First-principles data

crystal & space group & system & functional & average volume per atom [Å3/atom] \\
\hline
Pt$_{x}$Ti$_{1-x}$Se$_{2}$ (x = 0.619) & P$\bar{3}$m1, no. 164 & random substitutional alloy & r²SCAN+rVV10 & 22.3 \\